First-principles data

## Th2ReAl3 intermetallic (P63/mmc, hexagonal)
r²SCAN+rVV10 results
net magnetic moment μ: 0.00 Bohr magnetons per atom

## La8Ti8Sb7PO48 (P312)
HSE06 hybrid DFT results
net magnetic moment μ: 0.00 Bohr magnetons per atom